Calculations on a H_i center in silicon (net spin 1 μB at charge 0 and 0 μB at charge -1, in a metastable form at charge 0) with DFT-HSE06 (remark: one charge is never the lowest (negative U); such values missed their lab check) yield an E(q = 0, Req of q = -1) − E(q = 0, Req of q = 0) of 0.14 eV, a Huang–Rhys S of the final charge state 0 after a vertical transition at the geometry of charge state -1 of 5.5, an energy of the effective phonon mode at charge 0, 1D configuration coordinate for the 0/-1 transition of 26 meV, an E(q = -1, Req of q = 0) − E(q = -1, Req of q = -1) of 0.16 eV, a Huang–Rhys S of the final charge state -1 after a vertical transition at the geometry of charge state 0 of 6.1 and an energy of the effective phonon mode at charge -1, 1D configuration coordinate for the 0/-1 transition of 26 meV.
With RPBE//rev-vdW-DF2, we obtain for the reaction Ti(CH3C(CH2)CH3)(N(CH3)2)2Cl* → Ti(N(CH3)2)2Cl* + CH3C(CH2)CH3* on Al-terminated Al3Ti(110) an activation barrier relative to the adsorbed reactant of 0.28 eV.
With DFT-HSE06, we obtain for a P_O center in alpha-quartz silica in No. 154 (net spin 0 μB at charge +5 and 1 μB at charge +4) (remark: it has rearranged away from the named sites; an unsure charge correction; such values missed their lab check) an E(q = +5, Req of q = +4) − E(q = +5, Req of q = +5) of 1.77 eV and an E(q = +4, Req of q = +5) − E(q = +4, Req of q = +4) of 2.95 eV.
With rev-vdW-DF2, we obtain for Rh(CH2CHCHCH)_ads on rhodium (111) (remark: this method missed its lab check) an E_f [reference phases: Rh(s), CH4(g), H2(g)] of 4.18 eV.